DFT results

When amorphous Si24Se50Te26 is calculated with r2SCAN+rVV10 (remark: a learned potential made the glass; this method failed its lab check; its conductivities tend to be low), the κ<sub>AF</sub> at 100 K is 0.110 W/(m·K), the κ<sub>AF</sub> at 150 K is 0.117 W/(m·K), the κ<sub>AF</sub> at 200 K is 0.121 W/(m·K), the κ<sub>AF</sub> at 250 K is 0.124 W/(m·K), the κ<sub>AF</sub> at 400 K is 0.128 W/(m·K) and the κ<sub>AF</sub> at 500 K is 0.129 W/(m·K).
When amorphous Si45H40N15 at 2.065 g/cm³ is calculated with r2SCAN+rVV10 (remark: a learned potential made the glass; this method failed its lab check; its conductivities tend to be low), the κ<sub>AF</sub> at 100 K is 0.317 W/(m·K), the κ<sub>AF</sub> at 150 K is 0.422 W/(m·K), the κ<sub>AF</sub> at 200 K is 0.492 W/(m·K), the κ<sub>AF</sub> at 250 K is 0.543 W/(m·K), the κ<sub>AF</sub> at 400 K is 0.630 W/(m·K) and the κ<sub>AF</sub> at 500 K is 0.659 W/(m·K).
We ran r2SCAN+rVV10 on a-Sb<sub>7</sub>Si<sub>25</sub>Te<sub>68</sub> (remark: a learned potential made the glass; this method failed its lab check; its conductivities tend to be low) and found that its κ<sub>AF</sub> at 100 K is 0.105 W/(m·K), its κ<sub>AF</sub> at 150 K is 0.110 W/(m·K), its κ<sub>AF</sub> at 200 K is 0.113 W/(m·K), its κ<sub>AF</sub> at 250 K is 0.114 W/(m·K), its κ<sub>AF</sub> at 400 K is 0.115 W/(m·K) and its κ<sub>AF</sub> at 500 K is 0.116 W/(m·K).
We ran r2SCAN+rVV10 on amorphous Ge34Te66 (remark: a learned potential made the glass; this method failed its lab check; its conductivities tend to be low) and found that its κ<sub>AF</sub> at 100 K is 0.132 W/(m·K), its κ<sub>AF</sub> at 150 K is 0.136 W/(m·K), its κ<sub>AF</sub> at 200 K is 0.138 W/(m·K), its κ<sub>AF</sub> at 250 K is 0.139 W/(m·K), its κ<sub>AF</sub> at 400 K is 0.140 W/(m·K) and its κ<sub>AF</sub> at 500 K is 0.140 W/(m·K).
When a-Lu<sub>0.5</sub>Ta<sub>0.5</sub>O<sub>2</sub> is calculated with r2SCAN+rVV10 (remark: a learned potential made the glass; this method failed its lab check; its conductivities tend to be low), the κ<sub>AF</sub> at 100 K is 0.354 W/(m·K), the κ<sub>AF</sub> at 150 K is 0.469 W/(m·K), the κ<sub>AF</sub> at 200 K is 0.555 W/(m·K), the κ<sub>AF</sub> at 250 K is 0.620 W/(m·K), the κ<sub>AF</sub> at 400 K is 0.727 W/(m·K) and the κ<sub>AF</sub> at 500 K is 0.760 W/(m·K).
We ran r2SCAN+rVV10 on a-H<sub>0.5</sub>Si<sub>0.32</sub>N<sub>0.18</sub> (ρ = 1.859 g/cm³) (remark: a learned potential made the glass; this method failed its lab check; its conductivities tend to be low) and found that its κ<sub>AF</sub> at 600 K is 0.626 W/(m·K).
We ran r2SCAN+rVV10 on a-As<sub>15</sub>Ge<sub>7</sub>Se<sub>78</sub> (remark: a learned potential made the glass; this method failed its lab check; its conductivities tend to be low) and found that its κ<sub>AF</sub> at 100 K is 0.124 W/(m·K), its κ<sub>AF</sub> at 150 K is 0.131 W/(m·K), its κ<sub>AF</sub> at 200 K is 0.134 W/(m·K), its κ<sub>AF</sub> at 250 K is 0.135 W/(m·K), its κ<sub>AF</sub> at 400 K is 0.137 W/(m·K) and its κ<sub>AF</sub> at 500 K is 0.137 W/(m·K).
When a-P<sub>5</sub>S<sub>27</sub>Se<sub>68</sub> is calculated with r2SCAN+rVV10 (remark: a learned potential made the glass; this method failed its lab check; its conductivities tend to be low), the κ<sub>AF</sub> at 100 K is 0.113 W/(m·K), the κ<sub>AF</sub> at 150 K is 0.117 W/(m·K), the κ<sub>AF</sub> at 200 K is 0.119 W/(m·K), the κ<sub>AF</sub> at 250 K is 0.120 W/(m·K), the κ<sub>AF</sub> at 400 K is 0.121 W/(m·K) and the κ<sub>AF</sub> at 500 K is 0.121 W/(m·K).
When amorphous Zn₃₀.₄Si₁₃O₅₆.₅ is calculated with r2SCAN+rVV10 (remark: a learned potential made the glass; this method failed its lab check; its conductivities tend to be low), the κ<sub>AF</sub> at 600 K is 0.744 W/(m·K).
When a-Ge<sub>22</sub>Sb<sub>31</sub>Se<sub>47</sub> is calculated with r2SCAN+rVV10 (remark: a learned potential made the glass; this method failed its lab check; its conductivities tend to be low), the κ<sub>AF</sub> at 600 K is 0.162 W/(m·K).
We ran r2SCAN+rVV10 on a-(Na<sub>2</sub>O)<sub>0.2</sub>(SiO<sub>2</sub>)<sub>0.8</sub> (remark: a learned potential made the glass; this method failed its lab check; its conductivities tend to be low) and found that its κ<sub>AF</sub> at 100 K is 0.416 W/(m·K), its κ<sub>AF</sub> at 150 K is 0.560 W/(m·K), its κ<sub>AF</sub> at 200 K is 0.655 W/(m·K), its κ<sub>AF</sub> at 250 K is 0.723 W/(m·K), its κ<sub>AF</sub> at 400 K is 0.842 W/(m·K) and its κ<sub>AF</sub> at 500 K is 0.886 W/(m·K).
When amorphous Ge26Sb13As5Se56 is calculated with r2SCAN+rVV10 (remark: a learned potential made the glass; this method failed its lab check; its conductivities tend to be low), the κ<sub>AF</sub> at 600 K is 0.159 W/(m·K).
We ran r2SCAN+rVV10 on a-In<sub>0.49</sub>W<sub>0.19</sub>Sn<sub>0.18</sub>Zn<sub>0.14</sub>O<sub>1.805</sub> (remark: a learned potential made the glass; this method failed its lab check; its conductivities tend to be low) and found that its κ<sub>AF</sub> at 600 K is 0.787 W/(m·K).
When a-In<sub>0.65</sub>Sn<sub>0.35</sub>O<sub>1.675</sub> is calculated with r2SCAN+rVV10 (remark: a learned potential made the glass; this method failed its lab check; its conductivities tend to be low), the κ<sub>AF</sub> at 100 K is 0.434 W/(m·K), the κ<sub>AF</sub> at 150 K is 0.570 W/(m·K), the κ<sub>AF</sub> at 200 K is 0.666 W/(m·K), the κ<sub>AF</sub> at 250 K is 0.732 W/(m·K), the κ<sub>AF</sub> at 400 K is 0.833 W/(m·K) and the κ<sub>AF</sub> at 500 K is 0.863 W/(m·K).
When amorphous Si56Ca32Al12 oxide is calculated with r2SCAN+rVV10 (remark: a learned potential made the glass; this method failed its lab check; its conductivities tend to be low), the κ<sub>AF</sub> at 600 K is 0.983 W/(m·K).
We ran r2SCAN+rVV10 on a-As<sub>19</sub>Ge<sub>31</sub>Se<sub>50</sub> (remark: a learned potential made the glass; this method failed its lab check; its conductivities tend to be low) and found that its κ<sub>AF</sub> at 100 K is 0.153 W/(m·K), its κ<sub>AF</sub> at 150 K is 0.164 W/(m·K), its κ<sub>AF</sub> at 200 K is 0.168 W/(m·K), its κ<sub>AF</sub> at 250 K is 0.171 W/(m·K), its κ<sub>AF</sub> at 400 K is 0.174 W/(m·K) and its κ<sub>AF</sub> at 500 K is 0.174 W/(m·K).